* Cu2SbCl6 in C2, no. 5: r2SCAN+U+rVV10 net moment 0.11 μB/atom
* CrVS3 in R-3, no. 148: r2SCAN net moment 0.00 μB/atom
* Ti4PTe5 in C2/m: r2SCAN net moment 0.00 μB/atom
* KCuFe(PO4)2 in P21/c, no. 14: r2SCAN+U net moment 0.00 μB/atom
* Fe4RhIr in C2/m, no. 12: r2SCAN net moment 2.33 μB/atom
* manganese(II) hexafluorotitanate (MnTiF6) in R-3, no. 148: r2SCAN+U net moment 0.00 μB/atom
* Ti8InBi2 in C2/m: r2SCAN net moment 0.00 μB/atom
* MnSe2O5 in C2/c, no. 15: r2SCAN+U net moment 0.00 μB/atom
* CoIrSi in P4/nmm, no. 129: r2SCAN net moment 0.57 μB/atom
* Ta2Te3Se in P-6m2, no. 187: r2SCAN+rVV10 net moment 0.25 μB/atom
* BaYAl in Cmcm, no. 63: r2SCAN+rVV10 net moment 0.00 μB/atom
* TlPb2PuCl8 in Pmmm, no. 47: r2SCAN+rVV10 net moment 0.42 μB/atom